First-principles data

amorphous HfO2 surface with OH at an areal density of 6.7 nm⁻², C atom (bonded to 2 H and 2 C) of intact adsorbed EtCOOH, coverage = 0.84/nm2
functional: HSE06 ΔSCF on r2SCAN+rVV10 geometries
remark: its lab check passed, but had no case like this; one small patch, and a learned potential made the glass
C 1s core ionization energy (relative to the vacuum level of the surface with no adsorbate, calibrated using one experimental peak): 290.64 eV

Cl–Si(100)(2×1) with one Si–Cl bond per dimer atom, C atom (bonded to H and 2 N) of intact adsorbed imidazole, coverage = 0.85/nm2
functional: PBEsol ΔSCF on r2SCAN+rVV10 geometries
remark: a bond of the surface opens; less sure, as electrons probably drifted into a level that the hole pulls down
C 1s core ionization energy (relative to the vacuum level of the surface with no adsorbate, calibrated using one experimental peak): 292.60 eV

adsorbate-free Cu (111) facet, C atom (in C6H15InN; bonded to 2 H, C and In) of reacted (3-dimethylaminopropyl)dimethylindium (split into C6H15InN (on Cu) and CH3 (on Cu)), coverage = 1.14/nm2
functional: RPBE ΔSCF on r2SCAN+rVV10 geometries
remark: its lab check passed, but had no case like this; other products may be lower
C 1s binding energy (referenced to the Fermi level, calibrated to one measured line): 283.66 eV

Ru(0001)-(2×2) with 0.25 ML of O in hcp sites, C atom (bonded to H and 2 C, and to Ru of the surface) of intact adsorbed Pt(MeCp)Me3, coverage = 0.99/nm2
functional: RPBE ΔSCF on r2SCAN+rVV10 geometries
remark: its lab check passed, but had no case like this; partly dissociated, with a bond stretched by over 18%
C 1s binding energy (referenced to the Fermi level, calibrated to one measured line): 283.40 eV

AlN(0001) with 75% NH2 and 25% NH3 on the top-layer Al sites, C atom (bonded to 3 H and Al; one of 3 alike) of intact adsorbed AlMe3, coverage = 1.00/nm2
functional: r2SCAN ΔSCF on r2SCAN+rVV10 geometries
remark: its lab check passed, but had no case like this; the slab has an unscreened polarization field; the slab's own field lowers the top's lines by roughly 0.55 eV against the substrate's
C 1s core ionization energy (relative to the vacuum level of the surface with no adsorbate, calibrated using one experimental peak): 287.02 eV

α-cristobalite SiO2(101) with 4.9 single silanols per nm², C atom (in C4H10AlO4; bonded to 2 O and 2 C) of the adsorbed product of the step O-AlMe(OiPr)* + O3 → O-AlMe(OCMe2-OOOH)* (earlier: AlMe2(OiPr) monomer binds at O-H and loses Me as CH4), coverage 0.61 per nm²
functional: HSE06 ΔSCF on r2SCAN+rVV10 geometries
remark: its lab check passed, but had no case like this; the product may have lower forms
C 1s core ionization energy (relative to the vacuum level of the surface with no adsorbate, calibrated using one experimental peak): 293.43 eV

clean (0001)-oriented α-Al2O3 surface, C atom (in C5H7O2; bonded to O and 2 C; one of 2 alike) of reacted acetylacetone (enol) (split into C5H7O2 (on Al) and H (on O)), coverage = 0.73/nm2
functional: PBEsol ΔSCF on r2SCAN+rVV10 geometries
remark: other products may be lower; less sure, as electrons probably drifted into a level that the hole pulls down
C 1s core ionization energy (relative to the vacuum level of the surface with no adsorbate, calibrated using one experimental peak): 292.42 eV

(111)-oriented CoSi2 with a bare surface ending in the atomic planes Si, Co, Si, C atom (bonded to 2 C and N) of intact adsorbed aniline, coverage = 0.91/nm2
functional: r2SCAN ΔSCF on r2SCAN+rVV10 geometries
remark: its lab check passed, but had no case like this
C 1s binding energy (referenced to the Fermi level, calibrated to one measured line): 285.78 eV

gaseous 1-methoxy-2-methyl-2-propanol (Hmmp), C atom (bonded to 3 H and O), single molecule in vacuum
functional: PBEsol ΔSCF on r2SCAN+rVV10 geometries
vacuum-referenced C 1s core-level binding energy calibrated against one experimental peak: 292.29 eV
C 1s binding energy shift relative to C bonded to 4 H in gas-phase CH4: 1.45 eV

distorted, bare (100) slab of cubic TaN, C atom (in C2H3O; bonded to 3 H and C) of reacted acetic acid (split into C2H3O (on Ta) and OH (on Ta)), coverage = 0.65/nm2
functional: PBEsol ΔSCF on r2SCAN+rVV10 geometries
remark: its lab check passed, but had no case like this; the thin slab distorts; the surface is metastable, as it has a lower form; the slab is probably too thin, so it may be 0.4 eV off; other products may be lower
C 1s binding energy (referenced to the Fermi level, calibrated to one measured line): 284.94 eV

clean β-Si3N4(0001) surface, C atom (bonded to 3 H and Si; one of 3 alike) of intact adsorbed SiMe3(NMe2), coverage = 0.67/nm2
functional: r2SCAN ΔSCF on r2SCAN+rVV10 geometries
remark: its lab check passed, but had no case like this; the surface is metastable, as it has a lower form; at best metastable, as a reacted form is lower
C 1s core ionization energy (relative to the vacuum level of the surface with no adsorbate, calibrated using one experimental peak): 290.14 eV

Ir(111)-(2×2) with 0.25 ML of O in fcc sites, C atom (in C10H9Ru; bonded to 2 C and Ru, and to Ir of the surface) of the adsorbed product of the step RuCp2 → C10H9Ru* + H* (RuCp2 dissociates at a C-H bond of a ring), coverage = 0.98/nm2
functional: RPBE ΔSCF on r2SCAN+rVV10 geometries
remark: its lab check passed, but had no case like this; the product may have lower forms
C 1s binding energy (referenced to the Fermi level, calibrated to one measured line): 283.69 eV